{"compound": "layered hexagonal (held flat) Al0.75Sc0.25N with Si on 6.25% of the cation sites and compensating vacancies on 2.08% of the cation sites", "system": "clamped to the wurtzite phase's (0001) plane at +3% biaxial strain, one quasi-random Al32Sc12Si3N48 cell", "method": "r2SCAN+rVV10", "remark": "not checked against measurements", "relative energy (wurtzite film = 0) [meV per formula unit]": 120.3}
{"compound": "interstitial C near the interface of SiO2 on the polar faces of 4H-SiC (model 3)", "system": "1.5 Å into the 4H-SiC from interface 1, the Si face, (0001), of 4H-SiC against SiO2, bonded to 2 C + 1 Si at charge +2, bonded to 1 C + 3 Si at charge -2", "method": "HISS", "remark": "one site in one model; the defect moves or rebonds away from this site; its depth differs with its charge; the same calculation in HSE06 missed its lab check", "thermodynamic transition level ε(+2/+1) relative to the 4H-SiC valence band maximum [eV]": 0.44, "thermodynamic transition level ε(+1/0) relative to the 4H-SiC valence band maximum [eV]": 1.44}
{"compound": "individual Ge atom on the (100) surface of Mo", "method": "transition-state theory on r2SCAN+rVV10 with PBEsol's prefactor", "remark": "this method missed its lab check on barriers; the slab's magnetism may be an artefact", "rate constant k_hop(25 °C) per path, easiest direction [s⁻¹]": 2.7e-16, "rate constant k_hop(100 °C) per path, easiest direction [s⁻¹]": 1.3e-10, "rate constant k_hop(250 °C) per path, easiest direction [s⁻¹]": 0.00040, "rate constant k_hop(400 °C) per path, easiest direction [s⁻¹]": 1.6}
{"compound": "hexagonal tungsten monocarbide", "space_group": "P-6m2", "system": "Sc_{W}", "method": "optB86b-vdW on r2SCAN geometries", "remark": "not checked against measurements; may not be converged with the cell's size", "heat of solution of scandium (references: bulk Sc and bulk W) [eV]": 1.58}
{"compound": "cuprite (red copper oxide)", "system": "(Hᵢ–Zn_{Cu}) defect complex, charge 0, atom: O with 3 Cu at 1.82 to 1.92 Å and 1 Zn at 1.95 Å, 1.9 Å from the defect", "method": "r2SCAN", "ground-state partial charge on oxygen from Bader analysis [e]": -1.14, "Δq_Bader(O) relative to the pristine bulk [e]": -0.04}
{"compound": "substitutional W on the Hf site near the interface of amorphous HfO₂ on monolayer WS₂", "system": "site in the amorphous HfO₂ film, 2.2 Å off interface 1, CN = 7 (O)", "method": "HSE06+D3(BJ)", "remark": "one site in one model; the defect moves or rebonds away from this site", "net spin moment, q = 0 [μB]": 0.00, "length of the shortest bond formed by the W atom, with H, charge state 0 [Å]": 1.663, "IAO partial charge on W (charge state 0) [e]": 1.76}
{"compound": "gas-phase ligand exchange Ti(N(CH3)2)2Cl2 + Zn(C2H5)2 → Ti(N(CH3)2)2(C2H5)Cl + Zn(C2H5)Cl", "method": "PW6B95-D3(BJ)//ωB97X-D3(BJ)", "remark": "not checked against measurements", "molar reaction enthalpy Δ_rH at T = 298 K [kJ mol⁻¹]": 25.6}
{"compound": "hydroxylated hexagonal La2O3(0001), with 10.0 OH per nm²", "system": "Al atom (in AlClHO; bonded to O and Cl, and to 2 O of the surface) of the adsorbed product of the step O-AlCl2* + H2O → O-AlCl(OH)* + HCl (earlier: AlCl3 monomer binds at O-H and loses Cl as HCl), coverage 0.83 per nm²", "method": "r2SCAN ΔSCF on r2SCAN+rVV10 geometries", "remark": "not checked against measurements; one of several forms of this termination; the surface is metastable, as it has a lower form; the product may have lower forms; a little less sure, as it converged slowly", "aluminum 2p3/2 core-electron binding energy shift (ΔCEBE) from Al bonded to 3 Cl in gaseous AlCl₃ [eV]": -5.16, "final-state contribution to the Al 2p3/2 core-level shift relative to Al bonded to 3 Cl in gas-phase AlCl₃ [eV]": -0.96}
{"compound": "AlN:O (P63mc, [O] = 3.0×10²¹ cm⁻³, 6.25% of N sites)", "system": "without spin-orbit coupling, periodic arrangement of neutral dopant atoms, undoped bulk r2SCAN cell dimensions", "method": "r2SCAN", "remark": "not checked against measurements", "relative band velocity at E_F (doped/undoped, with the dopant-array band-folding correction)": 0.98, "Bloch character of the unfolded band at the Fermi energy [%]": 90, "O character of the band at the Fermi surface [%]": 4.4, "host band weight on the substitution site before doping (at the Fermi surface) [%]": 1.2}
{"compound": "zincblende gallium monoarsenide", "space_group": "F-43m", "system": "Cr_{Ga}, charge -1, spin 2, about Cs symmetry, nucleus: Ga with 4 As at 2.41 to 2.46 Å, 4.07 Å from the atom with the most spin", "method": "PBEsol on HSE06 geometries", "integrated spin magnetization in the atom's Voronoi volume [electrons]": 0.022}
{"compound": "hexagonal Ti₂AlC", "space_group": "P6₃/mmc", "system": "V_Al–P complex, P coordination: 6 Ti + 6 Al", "method": "PBEsol on rescaled r2SCAN geometries", "remark": "not checked against measurements", "ZPE-uncorrected E_bind(P_i–vacancy) with attraction taken as positive [eV]": 3.41, "trapping energy of interstitial phosphorus at the vacancy (positive if trapping is favourable, including r2SCAN zero-point energy) [eV]": 3.43}
{"compound": "Nb_2 cluster on α-cristobalite SiO₂(101) with 4.9 single silanols per nm²", "system": "without surface reaction", "method": "HSE06+D3(BJ)//r2SCAN+rVV10", "remark": "the same calculation in r2SCAN+rVV10 missed its lab check; rests on an intact structure that is metastable against reacting with the surface", "energy of the heaped or upright form relative to the flat-lying form [eV]": 0.15}